Q: What does r²SCAN give for Pt_Ta substitutional defect in amorphous Ta4N5 (site-averaged) (remark: a learned potential made the glass)?
A: The Bader charge of Pt is -0.30 e, the Bader volume of Pt is 20.5 Å³, the magnetic moment of Pt is 0.0 μB and the distance from Pt to its nearest atom is 2.07 Å.

Task: estimate the transition-state theory on optB88-vdW//r2SCAN+rVV10 result for the reaction C2H5S* + H2 → EtSH + H* at a full inhibitor layer of ethanethiol (bound by EtSH + OH* → C2H5S* + H2O; 4.5 per nm²) on amorphous Al2O3 with 7.2 OH per nm² (1.11 nm² cell, gas at 10 Pa) (remark: r2SCAN+rVV10 missed its lab check on layers' densities and losses; an approximate top, which may be no true saddle; one patch of a glass that a learned potential made; the slab has a lower form).
Answer: Arrhenius activation energy of the reaction from the adsorbed state (250 °C) 1.51 eV, log10 of the rate constant of the reaction from the adsorbed state in s⁻¹ (250 °C) -4.6, log10 of the reverse rate constant in s⁻¹ (250 °C) 4.2 and log10 of the reaction probability per collision (250 °C) -17.5

Task: estimate the transition-state theory on optB88-vdW//r2SCAN+rVV10 result for the reaction Ru(EtCp)2 → C14H17Ru* + H* (by C-H scission; Ru(EtCp)2 = bis(ethylcyclopentadienyl)ruthenium) at a full inhibitor layer of butylamine (bound by BuNH2 → C4H10N* + ½ H2; 2.5 per nm²), less one molecule per cell, on bare Ru(0001) (1.57 nm² cell, gas at 10 Pa) (remark: not checked against measurements; a higher saddle may lie on the way; an unconfirmed saddle; the inhibitors move aside, over an unknown barrier; with estimated vibrations).
Answer: log10 of the net rate per site in s⁻¹, ignoring competing reactions (150 °C) 4.2, log10 of the net rate per site in s⁻¹, ignoring competing reactions (250 °C) 4.1 and log10 of the net rate per site in s⁻¹, ignoring competing reactions (350 °C) 4.1

Q: What does ωB97M-V//r2SCAN+rVV10 give for the reaction Mo(cht)(CO)2* + H2 → Mo(cht)(CO)2(H2) (which leaves the surface) on amorphous Si3N4 with 4.3 NH2 and 4.3 NH sites per square nanometer on which Mo(cht)(CO)3 has released CO to leave adsorbed Mo(cht)(CO)2 (A = 1.16 nm² per cell) (remark: not checked against measurements; its edge-sharing tetrahedra may be unusually reactive; one patch of a glass that a learned potential made; the slab has a lower form)?
A: The reaction energy (from the separated reactants to the adsorbed products) is 0.42 eV, the reaction energy (from the separated reactants to the separated products) is 1.11 eV and the desorption energy of the gaseous product is 0.69 eV.

Q: What does PBE0-D3(BJ)//ωB97X-D3(BJ) give for the gas-phase ion-pair formation e⁻ + Ta(tBu)Cl4 → Ta(tBu)Cl3⁺ (rearranged) + Cl⁻ + e⁻ (remark: not checked against measurements)?
A: The thermochemical threshold energy at 0 K is 6.57 eV.

Task: estimate the r2SCAN+rVV10 result for wurtzite GaN alloyed with Er at 50% of the cation sites (zero external stress, random alloy modelled by one Ga24Er24N48 SQS).
Answer: density 7.831 g/cm³, effective polar phonon frequency (perpendicular to c) 451 cm-1 and effective polar phonon frequency (along c) 380 cm-1

Q: What does DD-r2SCAN give for an arsenic dopant on an oxygen site in low quartz (SiO2) (spin state with total moment 0 μB for defect charge +3 and 1 μB for defect charge +2) (remark: it has rearranged away from the named sites; an unsure charge correction; a lower state was found)?
A: The transition level above valence band (+3/+2) is 2.66 eV and the transition level below conduction band (+3/+2) is 7.92 eV.

Task: estimate the ωB97M-V/SMD//B3LYP-D4 result for the aq. reaction producing CH3COOH + Si(OH)2(SiH3)(OSiH3) from CH3C(O)OOH + Si(OH)2(SiH3)2 (un-ionized molecules at 1 M in pure water, without explicit solvation) (remark: checked against only a few measurements).
Answer: Gibbs energy of reaction at 25 °C -549.5 kJ/mol and electronic energy of reaction -555.9 kJ/mol